Calculated properties

We ran vdW-DF-C09 on Zn$_2$CaCs$_2$Se$_3$S (space group #8) and found that its formation energy referenced to the C2/m phases of Cs$_2$CaZn$_2$S$_4$ and Cs$_2$CaZn$_2$Se$_4$ is 4.307 meV per atom.